Simulation summary

Compound  Method  Remark  Adsorption energy from the free atom (negative if bound) [eV]
single Ag atom adsorbed on Rh(100)  RPBE  the same calculation in r2SCAN+rVV10 missed its lab check on metal adatoms  -2.250
single Mn atom adsorbed on Ta(100)  GGA-PBEsol  the same calculation in r2SCAN+rVV10 missed its lab check on metal adatoms; functionals disagree on its spin  -4.500
a single N adatom on Pt(100)  GGA-PBEsol  not checked against measurements  -5.266
single Sb atom adsorbed on W(211)  r2SCAN+rVV10  not checked against measurements; the program warned about an electronic state; the slab's magnetism may be an artefact  -5.368